First-principles data

## interface of Pt(110) on β-Ga2O3(100)
DFT-HSE06 results
remark: an idealized interface; the same calculation in r2SCAN failed its lab check on Si and Ge
electron barrier height: 1.14 eV
Schottky barrier height to p-type material, φBp: 3.05 eV